Compound, Symmetry, Method, Remark, Result, measured
HfZr₃N₄Se₂, "Cm, monoclinic", GGA-PBEsol, -, enthalpy of formation -1.73 eV atom⁻¹, -
NbNiB, "P6̄2m, hexagonal", HISS, -, computed VBM–CBM gap 0.00 eV, -
Ti₆In₂C, "P4/mmm, tetragonal", r²SCAN, -, enthalpy of formation -0.44 eV atom⁻¹, -
indium sulfide, "Fddd, orthorhombic", GGA-PBEsol, doubtful, "orientationally averaged electronic relative permittivity εr,∞ 8.550; isotropically averaged refractive index n(λ → ∞) 2.924", "In2S3 (β, I41/amd): electronic permittivity = 6.5 (300 K, n-type); In2S3 (γ, P-3m1): refractive index = 3.06 (300 K, As-doped)"